DFT results

ordered AlSb$_{0.5}$As$_{0.5}$ (P4/mmm), +1.2% [110] uniaxial strain | TM | volume per atom: 20.5 Å^3/atom